Simulation summary

amorphous As45S34Se21; r2SCAN+rVV10 (remark: a learned potential made the glass); density ρ 3.664 g/cm3; Young's modulus of elasticity 14.880 GPa; mean number of nearest neighbours 2.440; average bond distance 2.353 Å; ΔE<sub>f</sub> -0.049 eV per atom
non-crystalline Zr<sub>0.58</sub>Si<sub>0.42</sub>O<sub>2</sub>; r2SCAN+rVV10 (remark: a learned potential made the glass); density ρ 4.140 g/cm3; Young's modulus of elasticity 104.613 GPa; mean coordination of the cations 5.355; average bond distance 1.975 Å; ΔE<sub>f</sub> -3.334 eV per atom